First-principles data

[r2SCAN] Rb2Zn2OSe2 (C2/m): total (electronic + ionic) dielectric constant = 9.5
[HSE06+D3] 3R-MoS2 (R3m), +3.6% shear strain between [1-100] and [0001]: calculated bandgap energy = 1.57 eV
[PET-OMat-S (machine-learned potential)] Cd5SnS4Te2 (P3m1): atomic volume = 30.8 A^3/atom
[mBEEF] P2Te3 (C2/m) (remark: doubtful: it includes the strain energy of another functional's geometry): ΔE_f = 0.23 eV atom⁻¹
[SCAN+rVV10] MnCr2Se4 (P-1) (remark: doubtful: it includes the strain energy of another functional's geometry): ΔE_f = -0.79 eV atom⁻¹
[TM] La2RuAlO6 (R-3): ΔE_f = -2.84 eV atom⁻¹
[PBEsol] Mg4SeTe3 (R3m): atomic volume = 31.5 A^3/atom
[MACE-MPA-0 (machine-learned potential)] Sc3As2S (P-3m1): ΔE_f = -1.56 eV atom⁻¹
[r2SCAN+D3(BJ)] PtPdSe4 (C2/m), -1.5% biaxial strain in the (100) plane: density of electronic states g(E) within roughly 0.2 eV on either side of the Fermi level = 0.294 states/eV per atom, energy difference ΔE with respect to the unstrained lattice = 4.757 meV/atom, half-trace of the in-plane stress tensor (compression negative) = -2.534 GPa
[PET-MAD-S 1.6 (machine-learned potential)] Al3In2As5 (Imm2): θ_D from the mean sound velocity = 306.7 K
[AM05] NaAlSnTe3Se (P1): electron band mass = 0.56 mₑ
[PBEsol] InGaB2N4 (I-42m): K_0 = 239 GPa
[revTPSS] Hf2SnPbO8 (C2) (remark: doubtful: it includes the strain energy of another functional's geometry): ΔE_f = -2.35 eV atom⁻¹
[PBEsol] YAlCO (P63mc) (remark: without LO-TO splitting): top zone-centre optical mode = 773 1/cm
[SCAN+rVV10] In2B2NSb3 (P3m1): density of electronic states g(E) within roughly 0.2 eV on either side of the Fermi level = 0.186 states/eV per atom
[r2SCAN+D4] Ba4As2HBr (R-3m), +3% biaxial strain in the (0001) plane, other dimensions held: total (electronic + ionic) dielectric constant = 19.8